DFT results

Q: What does r2SCAN+rVV10 give for Bi3In5O (space group I4/mcm, No. 140)?
A: The density is 8.55 g cm⁻³, the energy above the lowest-energy combination of other phases is 127 meV/atom, the energy of cohesion is 2.89 eV per atom and the density of states at the Fermi level is 0.36 per eV per atom.

Measurements on BeSiN2 (wurtzite, P63mc) find a density of 3.12 g/cm³ (pycnometric).
Q: What does r2SCAN meta-GGA give for chalcopyrite BeSiN2?
A: The density is 3.24 g cm⁻³, the energy above the lowest-energy combination of other phases is -143 meV/atom and the energy of cohesion is 5.90 eV per atom.

Task: estimate the r2SCAN+U result for W4Mg3O16 (space group P-1, No. 2).
Answer: density 6.49 g cm⁻³ and energy above the lowest-energy combination of other phases 119 meV/atom

Q: What does r2SCAN+rVV10 give for Na2CsAs (space group Pmmn, No. 59)?
A: The density is 3.18 g cm⁻³, the energy above the lowest-energy combination of other phases is 4 meV/atom and the energy of cohesion is 2.04 eV per atom.